Simulation summary

transition-state theory on r2SCAN+rVV10 (no better than guessing on published processes) gives the initial uptake of tetraisopropoxohafnium with no inhibitor on bare Cu(111) versus β-Si3N4(0001) with 6.0 OH and 6.0 NH per nm² (precursor at 10 Pa) (remark: this method missed its lab check on sticking probabilities; first steps on ideal surfaces, not a film's selectivity; the slab has a lower form; this approach missed its lab check on selectivity; uptake on Cu(111) may be too high) a log10 of the uptake rate on Cu(111) over that on hydroxylated Si3N4 (150 °C) of 0.0, a log10 of the uptake rate on Cu(111) over that on hydroxylated Si3N4 (250 °C) of 0.0 and a log10 of the uptake rate on Cu(111) over that on hydroxylated Si3N4 (350 °C) of -0.1.